{"compound": "2H-MoTe2 (P63/mmc) with V on 12.5% of the Mo sites (1.6×10²¹ cm⁻³)", "system": "bulk layered crystal, periodic array of neutral dopants, at the undoped r2SCAN+rVV10 lattice", "method": "r2SCAN+rVV10", "remark": "not checked against measurements; rough, as the carriers share unlike valleys", "mean lattice strain Δa/a on cell relaxation [%]": -0.062, "relative change in lattice parameter c on relaxing the cell [%]": -0.643, "linear strain transverse to c on releasing the cell constraint [%]": 0.229, "doping-induced linear strain coefficient β (ε = βN) [Å³]": -0.38, "calculated lattice-strain component of ΔE_g upon doping [eV]": -0.040}
{"compound": "elementary step SiH3CH3* → SiH2CH3* + H* on the Si termination of NbSi2(10-12) at 16.3 nm⁻² F precoverage", "system": "1.53 nm² cell", "method": "rev-vdW-DF2", "remark": "this method missed its lab check on clean surfaces' barriers; the layer has a lower arrangement that the search missed; the surface itself rearranges; the layer rearranges into a higher form than its reference, and a lower one may exist; may include a further rebuilding of the surface; it binds differently on the clean surface", "transition-state energy relative to that on the clean surface, both referenced to the gas phase [eV]": 2.06}
{"compound": "bare Co(0001)", "system": "band of the C-C stretch of CH bonded to two C (mixed with the bend of CH bonded to two C and Co; the highest in wavenumber of 4 such; 2 modes per cell) at the reacting site after the step aniline → NHPh* + H* (aniline dissociates at a bond to H), 0.8 nm² cell", "method": "GGA-PBEsol", "remark": "such values missed their lab check in r2SCAN+rVV10; the product may have lower forms", "intensity-weighted mean harmonic frequency [cm^-1]": 1405}
{"compound": "interstitial O near the interface of amorphous La2O3 on amorphous SiO2", "system": "3.3 Å into the amorphous La2O3 from interface 1, bonded to 3 La + 1 O at charge 0, bonded to 4 La at charge -2", "method": "HISS", "remark": "one site in one model; the defect moves or rebonds away from this site; not converged with the cell's size; the same calculation in HSE06 missed its lab check", "0/-2 trap level above the valence band edge of amorphous La2O3 [eV]": 2.24}
{"compound": "monoclinic Ga2O3", "system": "point defect Os_Ga, charge +2, spin 3/2, on the Ga site with 6 O at a mean 2.00 Å, about Cs symmetry, nucleus: Ga with 6 O at 1.90 to 2.19 Å, 3.17 Å from the atom with the most spin, mean of 2 alike", "method": "DD-PBE0 on HSE06 geometries", "⁶⁹Ga quadrupole coupling constant [MHz]": 13.7, "atomic spin population (Voronoi partitioning) [electrons]": 0.007}
{"compound": "SiCH3 adsorbed on Al/Cu-terminated η2-CuAl(001) (axes b < c < a)", "method": "rev-vdW-DF2", "total net Bader charge summed over the adsorbate atoms [e]": -1.12, "adsorption-induced work function change at a coverage of one adsorbate per 1.23 nm² [eV]": -0.01, "highest harmonic wavenumber of the adsorbate [cm^-1]": 3028}
{"compound": "β-Si3N4(0001) surface terminated with 6.0 NH2 and 6.0 NH per nm²", "system": "band of the antisymmetric Si-N stretch of NH bonded to two Si (2 modes per cell) at the reacting site before the step N-H* + HfBr4 → N-HfBr3* + HBr, 1.5 nm² cell", "method": "GGA-PBEsol", "average interatomic distance in the bonds that stretch [Å]": 1.718}
{"compound": "N2H4 on F-precovered Ru(0001) (11.8 F/nm²)", "system": "1.02 nm² cell", "method": "rev-vdW-DF2", "total net Bader charge summed over the adsorbate atoms [e]": 0.51, "Δφ on adsorption [eV]": -0.74, "highest harmonic wavenumber of the adsorbate [cm^-1]": 3307}
{"compound": "BN", "space_group": "F-43m", "system": "(Mg_B + V_B) complex, charge -1, spin 1/2, about C1 symmetry, nucleus: B with 4 N at 1.50 to 1.58 Å, 1.53 Å from the atom with the most spin", "method": "HSE", "remark": "the ground state is unsure; in a test radical the isotropic part was over 25% off the all-electron value", "smallest-magnitude ¹¹B A-tensor principal component [MHz]": -11.7, "boron-11 HFC principal value (second largest in magnitude) [MHz]": -18.8, "boron-11 HFC principal value (largest in magnitude) [MHz]": -19.8, "core spin-polarisation contribution to the ¹¹B Fermi contact term [MHz]": 1.87}
{"compound": "reaction Pt(MeCp)* + O* → Pt(cyclo[C(CH2)CHCHCHCH])* + OH* on Pt(111)", "method": "optB88-vdW//rev-vdW-DF2", "remark": "this method puts whole depositions too far uphill; an adsorbate's ring lies on the surface, and has nearly left its metal", "ΔE of reaction with adsorbates at infinite separation [eV]": 0.05}
{"compound": "AlF3 on the Al-terminated (110) surface of Al3Ta precovered with 8.6 C/nm²", "system": "1.4 nm² cell", "method": "rev-vdW-DF2", "remark": "this method missed its lab check on clean surfaces; the surface itself rearranges; the layer rearranges into a lower form than its reference; the layer has a lower arrangement that the search missed; may include a further rebuilding of the surface", "E_ad (negative = bound) [eV]": -2.94}
{"compound": "cobalt silicide CoSi2", "space_group": "Fm-3m", "system": "(111) cleavage with H occupying interstitial sites on the fracture plane, fluorite-type structure, 2.05 H per nm² or 1 per 4 primitive cells of the plane, neutral cell, cut between atomic planes 1.53 Å apart, with Si outermost on both sides, with H in the crystal before cleaving", "method": "r²SCAN", "Bader charge on H [e]": -0.29, "shortest H-Co interatomic distance [Å]": 1.45, "sheet-normal dilatation [Å]": 0.00}
{"compound": "an SnS-type monolayer of SnGeSeTe (Ge and Te above, Sn and Se below)", "system": "in a form that is relaxed from a start with the two planes slid opposite ways, and the metals close together between the chalcogens, on the polar form's lattice", "method": "GGA-PBEsol", "remark": "not checked against measurements", "relative energy E_rel with the polar configuration as reference [meV per 4-atom cell]": 217.01}
{"compound": "monoclinic ZrO2", "space_group": "P21/c", "system": "Cl on O's site next to N on O's site, charge +1, spin 1/2, on the O site with 3 Zr at a mean 2.09 Å and the O site with 3 Zr at a mean 2.09 Å, about C1 symmetry, nucleus: Zr with 5 O at 2.04 to 2.24 Å, 1 N at 2.16 Å and 1 Cl at 2.63 Å, 2.16 Å from the atom with the most spin", "method": "DD-PBE0 on HSE06 geometries", "remark": "this charge is never the stable one; the isotropic part is numerically unsure by about 3 MHz; the isotropic part lacks core polarization", "isotropic ⁹¹Zr HFCC [MHz]": 13.5}
{"compound": "4-layer GaSe slab stacked AbbA BccB AbbA BaaB from bottom to top", "system": "sites lettered from the bottom, anions in capitals", "method": "optB86b-vdW", "remark": "not checked against measurements", "calculated bandgap [eV]": 1.11}
{"compound": "reaction Ir(C2H4)2(acac)* → Ir(C2H4)2* + acac* on Ir(211) precovered with 2.2 Si per nm²", "system": "1.82 nm² cell, acac: acetylacetonate", "method": "harmonic transition-state theory on RPBE//rev-vdW-DF2", "remark": "may be too fast, as any rise to the separated fragments isn't counted", "base-10 logarithm of the reactive sticking coefficient at 300 °C": -1.5}